When Tl3TaTe4 (space group Pnma) is calculated with r²SCAN+rVV10, the volume is 37 Å³ per atom.